First-principles data

[rev-vdW-DF2] SrSbSe2F (P4/nmm): atomic volume = 24.2 Å3/atom
[r2SCAN+rVV10] PrPd2Sn4 (Cmcm): heat of formation = -0.65 eV/atom